Q: What does r2SCAN give for AgO3P (Pnma)?
A: The b-axis hole effective mass is 0.90 mₑ, the hole mass parallel to the c-axis is 2.4 mₑ and the hole effective mass along [100] is 4.0 mₑ.

Task: estimate the r2SCAN result for AlLa2P3 (C2/c).
Answer: effective mass of electrons 0.94 mₑ

Q: What does r2SCAN give for CTaTi (C2/m)?
A: The volume-normalised absorption cross-section of a small spherical particle in water over 400–700 nm is 12 μm²/μm³ and the volume-normalised absorption cross-section of a small spherical particle in water over 700–1350 nm is 6.1 μm²/μm³.

Task: estimate the r²SCAN+rVV10 result for C10H30N4NiO6 (P-1).
Answer: calculated energy gap 2.85 eV